DFT results

crystal; system; functional; remark; isotropic component of the phosphorus-31 hyperfine tensor [MHz]; axial hyperfine parameter b of phosphorus-31 (with A∥ = a + 2b) [MHz]
zinc-blende indium monophosphide; hydrogen interstitial paired with a vacant phosphorus site, charge +1, spin 1/2, about Cs symmetry, nucleus: P with 4 In at 2.54 to 2.56 Å, 2.56 Å from the atom with the most spin, mean of 2 alike; r2SCAN on HSE06 geometries; "this charge is never the stable one; the isotropic part lacks core polarization"; 133; 23.0